Compound & Case & Theory & Remark & Surface excess energy per unit area, averaged over the top and bottom surfaces and referenced to the crystal and free HF and H2O at 0 K [J m-2] & Energy with respect to the bulk monoclinic (P21/c) phase and isolated HF and H2O molecules at 0 K [meV per cation] \\
\hline
freestanding HfO2 membrane with (111) faces and 5 cation layers, derived from the polar oIII polymorph (Pca2_1) & polar axis along c, 4 O per surface replaced by 2 F each, per 45 Å² cell & one-shot HSE06 on r2SCAN+rVV10 orbitals and geometries & not checked against measurements; includes the effect of the field from its faces' net charge & -0.971 & -200.5 \\